r2SCAN+rVV10 predicts that (Mg, Ge) co-doped layered hexagonal GaN with 4.17% Mg and 4.17% Ge on the cation sites, layers held flat (zero stress, one Ga44Mg2Ge2N48 special quasirandom structure (SQS)) has a mean Bader charge of Ga of 1.71 e, a mean Bader charge of Mg of 1.71 e, a mean Bader charge of Ge of 2.11 e and a mean Bader charge of N of -1.72 e.
binary-encounter-Bethe (BEB) theory on G0W0 levels//ωB97X-D3(BJ) gives gaseous CF2=CFCH=CH2 (name: 1,1,2-trifluoro-1,3-butadiene) (remark: not checked against measurements) an electron energy at the peak of the ionization cross section of 95 eV.
r2SCAN on r2SCAN+rVV10 geometries predicts that an O atom (bonded to C and Al, and to Hf of the surface) of intact adsorbed AlMe2(OiPr) on bare (-111) surface of monoclinic HfO2 (surface coverage 0.76 nm⁻²) has a Bader charge of O (ground state) of -1.34 e, a Bader charge of O (with the core hole, counting its charge) of -0.79 e and an adsorbate's gain of Bader electrons with the core hole (which overstates the charge transfer) of 0.18.
r2SCAN gives an In atom (bonded to 5 O; 3.93 Å from the defect) at an O vacancy (charge 0; the missing O was bonded to 2 In and 2 Zn; nearest metals In at 1.5 Å, Zn at 1.9 Å, Zn at 2.4 Å, In at 2.5 Å and Zn at 2.9 Å) in amorphous In-Zn oxide (In:Zn = 1:2) (remark: not checked against measurements; a learned potential made the glass; includes a lasting rearrangement of the glass; with the core hole its sign may differ) an initial-state In 1s binding-energy shift (relative to its element's mean in the defect-free film) of -0.08 eV and an initial-state In 1s binding-energy shift (relative to the same atom without the defect) of -0.14 eV.
r2SCAN+rVV10 gives the reaction Si-CH3 + H2S → Si-SH + CH4 of one molecule with one Si-CH3 bond in amorphous hydrogenated silicon carbide (a-SiC:H) containing 42 at.% hydrogen (Si40C44H60 model) (one 1.89 Å bond picked as representative, attacked Si with 4 C and leaving C with 3 H + 1 Si at 111°/111°/112° to the bond, unexposed site) (remark: the glass is a bond-switching model) a Bader charge of the attacked Si of 2.72 e and a Bader charge of the leaving C of -0.70 e.
r2SCAN gives a Zn atom (bonded to 4 O; 2.42 Å from the defect) at interstitial H (charge +1; as a hydroxyl; nearest metals Zn at 2.4 Å, Zn at 2.5 Å, Zn at 2.6 Å, Ga at 2.9 Å and Zn at 3.2 Å) in amorphous oxide with a metal composition of In:Ga:Zn = 2:1:3 (remark: not checked against measurements; a learned potential made the glass; includes a lasting rearrangement of the glass; without the cell's charged background, about 0.2 eV higher per unit of positive charge; with the core hole its sign may differ) an initial-state Zn 1s binding-energy shift (relative to its element's mean in the defect-free film) of -0.01 eV and an initial-state Zn 1s binding-energy shift (relative to the same atom without the defect) of 0.06 eV.
transition-state theory on HSE06-D3(BJ)//r2SCAN+rVV10 with a ωB97M-V cluster correction predicts that the reaction GeCl2(g) + H* → GeHCl2* (insertion in a surface bond) at a surface Ge atom on Ge(111) surface with H termination (surface cell area 1.25 nm²) (remark: not checked against measurements) has a log10 of the rate of crossing the barrier in s⁻¹ (from the gas at 1 Torr, per free site, 300 °C) of -5.1, a log10 of the rate of crossing the barrier in s⁻¹ (from the gas at 1 Torr, per free site, 400 °C) of -4.1, a log10 of the rate of crossing the barrier in s⁻¹ (from the gas at 1 Torr, per free site, 500 °C) of -3.4, a log10 of the rate constant of crossing the barrier in s⁻¹ (from the adsorbed state, 300 °C) of 2.1, a log10 of the rate constant of crossing the barrier in s⁻¹ (from the adsorbed state, 400 °C) of 3.6 and a log10 of the rate constant of crossing the barrier in s⁻¹ (from the adsorbed state, 500 °C) of 4.8.
PBEsol on HSE06 geometries gives the Si–Y complex (Si(La)–Y(La)) in A-lanthanum(III) oxide (0 charge state, S = 1/2, symmetry close to Cs) (remark: this charge is never the stable one) a net spin on all the La atoms of 0.46 electrons, a net spin on all the O atoms of 0.42 electrons, a net spin on all the Si atoms of 0.00 electrons and a net spin on all the Y atoms of 0.12 electrons.